DFT results

r2SCAN ΔSCF predicts that the (Hᵢ–N_O) defect complex in hafnon (hafnium orthosilicate) (charge 0, atom: Hf with 7 O at 2.09 to 2.31 Å, 1 N at 2.17 Å and 1 H at 2.40 Å, 2.2 Å from the defect) (remark: such values missed their lab check, which had only other elements; the frozen core may make Hf's shifts 10 to 20% too large) has a Hf 4f core-level binding energy shift from the defect-free crystal of -0.21 eV, an initial-state Hf 4f binding-energy shift with respect to the pristine crystal of -0.17 eV and a final-state contribution to the Hf 4f core-level shift relative to the perfect crystal of -0.04 eV.

PBEsol ΔSCF on r2SCAN geometries gives interstitial H next to interstitial N in monoclinic HfO2 (P21/c) (charge 0, atom: Hf with 7 O at 2.11 to 2.25 Å and 1 N at 2.20 Å, 2.2 Å from the defect) (remark: such values missed their lab check, which had only other elements; the frozen core may make Hf's shifts 10 to 20% too large) a Hf 4f core-level binding energy shift from the defect-free crystal of -0.01 eV.